DFT results

In4GeSe4 (Pa-3) was studied in r2SCAN+rVV10, where its NN In–Se separation equals 2.60 Å and its NN In–Ge separation equals 2.63 Å. Within r2SCAN+rVV10, Ba2ScAlTe5 (#36) is found to have a bulk modulus B_0 of 34 GPa. Within r2SCAN+U, Sr3Fe2(SeO3)6 (#167) is found to have a ⟨q_Bader⟩(Sr) of 1.71 e, a ⟨q_Bader⟩(Fe) of 2.00 e, a ⟨q_Bader⟩(Se) of 2.04 e and a ⟨q_Bader⟩(O) of -1.19 e. KTl2I3 (#71) was studied in r2SCAN shifted to the HSE06 gap with spin–orbit coupling, where its direct optical absorption onset E_onset at 1 μm⁻¹ equals 2.86 eV, its calculated E_onset − E_g equals 0.00 eV, its direct optical absorption onset E_onset at 10 μm⁻¹ equals 3.16 eV, its direct contribution to the absorption coefficient at 589 nm equals 0.00 per μm and its ideal PCE at 0.5 μm absorber thickness (direct transitions only) equals 6.1 %. Within DFT (r2SCAN), Ti4Ni2As3 (#38) is found to have an interband contribution to ε_2 at 3 eV of 13 and an interband contribution to ε_2 at 5 eV of 10. AcSeS (#14) was studied in r2SCAN with spin–orbit coupling, where its valence-band spin splitting equals 0.00 meV, its valence-band spin-splitting constant equals 0.00 eV Å, its conduction band spin-splitting energy equals 0.00 meV and its k-linear conduction-band spin-splitting coefficient equals 0.00 eV Å. Within r2SCAN+rVV10 shifted to the HSE06 gap, K2ThSb2O6 (#164) is found to have a long-wavelength index of refraction of 1.82, a clamped-ion dielectric permittivity ε(∞) of 3.31, an index of refraction at 589 nm of 1.86, a static electronic birefringence of 0.078, a refractive-index anisotropy at 589 nm of 0.094 and an Abbe number V_d of 25. Within DFT (r2SCAN), YNi4Cd (#216) is found to have a Curie temperature of 47 K, a magnetic transition temperature from mean-field theory (MFT) of 64 K, a Curie–Weiss temperature of 64 K and a magnon energy bandwidth of 318 meV. MgZn3Te4 (I-42m) was studied in r2SCAN+rVV10, where its V_zz at the Mg nucleus equals 0.013 ×10²¹ V/m², its η of the EFG at Mg equals 0.00, its Mg quadrupolar coupling constant C_Q (absolute value) equals 0.064 MHz, its max. NQR freq. (Mg) equals 0.019 MHz, its V_zz at the Te nucleus equals -12.4 ×10²¹ V/m² and its η of the EFG at Te equals 0.14. Within r2SCAN+rVV10, Ba5CaTe6 (#12) is found to have an energy separation ΔE to the next valence band of 0.00 eV. Sc3InS6 (#146) was studied in DFT (r2SCAN), where its bulk modulus B_0 equals 86 GPa. Within hybrid DFT (HSE06), BiCdI (P21/m) is found to have a calculated direct gap E_g^dir of 1.36 eV, a calculated band gap with SOC of 0.73 eV and a calculated min. direct gap (incl. SOC) of 0.79 eV. Within r2SCAN+rVV10, MgSn2Br6 (#12) is found to have a ⟨q_Bader⟩(Mg) of 1.71 e, a ⟨q_Bader⟩(Sn) of 1.18 e and a ⟨q_Bader⟩(Br) of -0.68 e. Within r2SCAN+U, Sr2Mn(BO3)2 (R-3m) is found to have a largest spin magnetic moment in an atom-centered sphere of 4.25 μ_B. Within hybrid DFT (HSE06), C14H13NO2 (#2) is found to have a calculated energy gap of 3.0 eV. V2Ru3Si (#65) was studied in hybrid DFT (HSE06), where its calculated energy gap equals 0.0 eV. Within r2SCAN+rVV10, La6CoCl11 (P42/n) is found to have a formation enthalpy of -2.4 eV per atom. Within DFT (r2SCAN), TiTa2W2Mo4 (C2/m) is found to have an elastic tensor component C11 of 379 GPa, an elastic tensor component C12 of 145 GPa, an elastic tensor component C13 of 205 GPa, an elastic tensor component C22 of 438 GPa, an elastic tensor component C23 of 157 GPa and an elastic tensor component C33 of 366 GPa. Within hybrid DFT (HSE06), Ta2Ni3S8 (#55) is found to have a calculated energy gap of 1.1 eV. Within r2SCAN+U, Ca2NpF8 (#139) is found to have a calculated direct gap E_g^dir of 2.61 eV and a calculated band gap with SOC of 2.40 eV. ordered Ta0.25Nb0.75C (#65) was studied in DFT (r2SCAN), where its spectral reflectance R(λ) at 450 nm equals 32 %, its spectral reflectance R(λ) at 550 nm equals 45 %, its spectral reflectance R(λ) at 633 nm equals 53 % and its spectral reflectance R(λ) at 650 nm equals 55 %. Within DFT (r2SCAN), Sr4YbF10 (I4/mmm) is found to have an interband contribution to ε_2 at 0.5 eV of 0.10, an interband contribution to ε_2 at 0.75 eV of 0.07, an interband contribution to ε_2 at 1 eV of 0.05, an interband contribution to ε_2 at 1.25 eV of 0.17, an interband contribution to ε_2 at 1.5 eV of 0.44 and an interband contribution to ε_2 at 2 eV of 0.54. Cu2VO3(AsO4) (#8) was studied in DFT (r2SCAN), where its bulk modulus B_0 equals 58 GPa. Rb2ZrF6 (#164) was studied in DFT (r2SCAN), where its average electron effective mass equals 7.50 m0.